{"formula": "CaYIr4", "sg": "F-43m", "case": "ε_biax = +1% in the (001) plane", "xc": "HISS", "atomic volume [Å^3/atom]": 17.7}
{"formula": "zirconium monosilicide (ZrSi)", "sg": "Fm-3m", "measured": "ZrSi (phase not stated): formation enthalpy = -154.81 kJ/mol (298 K)", "xc": "HSE06", "remark": "doubtful: it includes the strain energy of another functional's geometry", "ΔHf [eV per atom]": -0.78}